First-principles data

The 119Sn Mössbauer spectrum of rhombohedral Hf₆IrSn (R3̄, rhombohedral) was studied in r2SCAN, where its Sn isomer shift relative to CaSnO₃ or SnO₂ equals 1.47 mm/s, its Sn Mössbauer ΔEQ equals 0.15 mm/s, its Vzz at the Sn nucleus equals -1.86 ×10²¹ V/m² and its (Vxx − Vyy)/Vzz at the Sn site equals 0.00.

The 119Sn Mössbauer spectrum of Y4Ga12Sn (Im-3m) was studied in r2SCAN, where its Sn isomer shift relative to CaSnO₃ or SnO₂ equals 2.12 mm/s and its Sn Mössbauer ΔEQ equals 0.00 mm/s.

Within r2SCAN, the 119Sn Mössbauer spectrum of hexagonal Sc₃RhIr₂Sn₃ (P6̄2m, hexagonal) is found to have a Sn isomer shift relative to CaSnO₃ or SnO₂ of 1.58 mm/s, a Sn Mössbauer ΔEQ of -1.01 mm/s, a Vzz at the Sn nucleus of 12.0 ×10²¹ V/m² and a (Vxx − Vyy)/Vzz at the Sn site of 0.29.

Within r2SCAN, the 119Sn Mössbauer spectrum of monoclinic In₁₅SnO₂₄ (C2, monoclinic) is found to have a Sn isomer shift relative to CaSnO₃ or SnO₂ of 0.42 mm/s, a Sn Mössbauer ΔEQ of 0.45 mm/s, a Vzz at the Sn nucleus of -4.92 ×10²¹ V/m² and a (Vxx − Vyy)/Vzz at the Sn site of 0.81.

Within r2SCAN, the 119Sn Mössbauer spectrum of Ca3PtAl3Sn2 (P-62m) is found to have a Sn isomer shift relative to CaSnO₃ or SnO₂ of 1.91 mm/s, a Sn Mössbauer ΔEQ of 1.89 mm/s, a Vzz at the Sn nucleus of -22.8 ×10²¹ V/m² and a (Vxx − Vyy)/Vzz at the Sn site of 0.00.

Within r²SCAN+rVV10, the 119Sn Mössbauer spectrum of tetragonal LiGaSnSe₄ (I4̄, tetragonal) is found to have a Sn isomer shift relative to CaSnO₃ or SnO₂ of 1.58 mm/s, a Sn Mössbauer ΔEQ of 0.02 mm/s, a Vzz at the Sn nucleus of -0.28 ×10²¹ V/m² and a (Vxx − Vyy)/Vzz at the Sn site of 0.00.

Within r²SCAN+rVV10, the 119Sn Mössbauer spectrum of tetragonal Ba₂SnTe₂F₂ (P4̄m2, tetragonal) is found to have a Sn isomer shift relative to CaSnO₃ or SnO₂ of 3.79 mm/s, a Sn Mössbauer ΔEQ of 0.29 mm/s, a Vzz at the Sn nucleus of -3.51 ×10²¹ V/m² and a (Vxx − Vyy)/Vzz at the Sn site of 0.00.

Within r²SCAN+rVV10, the 119Sn Mössbauer spectrum of orthorhombic SnS (Cmc2₁, orthorhombic) is found to have a Sn isomer shift relative to CaSnO₃ or SnO₂ of 3.26 mm/s, a Sn Mössbauer ΔEQ of 1.23 mm/s, a Vzz at the Sn nucleus of -14.9 ×10²¹ V/m² and a (Vxx − Vyy)/Vzz at the Sn site of 0.06.

Within r2SCAN, the 119Sn Mössbauer spectrum of orthorhombic Ba₃SnO₄ (Pmn2₁, orthorhombic) is found to have a Sn isomer shift relative to CaSnO₃ or SnO₂ of 2.40 mm/s, a Sn Mössbauer ΔEQ of 2.84 mm/s, a Vzz at the Sn nucleus of -30.0 ×10²¹ V/m² and a (Vxx − Vyy)/Vzz at the Sn site of 0.96.

Within r²SCAN+rVV10, the 119Sn Mössbauer spectrum of monoclinic TlSnAsTe₃ (P2₁/m, monoclinic) is found to have a Sn isomer shift relative to CaSnO₃ or SnO₂ of 3.22 mm/s, a Sn Mössbauer ΔEQ of -0.08 mm/s, a Vzz at the Sn nucleus of 0.89 ×10²¹ V/m² and a (Vxx − Vyy)/Vzz at the Sn site of 0.89.

The 119Sn Mössbauer spectrum of Sc2TiSnC (P4/mmm) was studied in r2SCAN, where its Sn isomer shift relative to CaSnO₃ or SnO₂ equals 1.62 mm/s, its Sn Mössbauer ΔEQ equals 0.34 mm/s, its Vzz at the Sn nucleus equals -4.16 ×10²¹ V/m² and its (Vxx − Vyy)/Vzz at the Sn site equals 0.00.

The 119Sn Mössbauer spectrum of Cs3SrSn2Br9 (P-3m1) was studied in r²SCAN+rVV10, where its Sn isomer shift relative to CaSnO₃ or SnO₂ equals 4.17 mm/s, its Sn Mössbauer ΔEQ equals -0.02 mm/s, its Vzz at the Sn nucleus equals 0.192 ×10²¹ V/m² and its (Vxx − Vyy)/Vzz at the Sn site equals 0.00.